DFT results

- trigonal Na2ZnAc2S5 (P3m1, no. 156): HSE theoretical smallest valence-to-conduction band separation at the same k-point 2.90 eV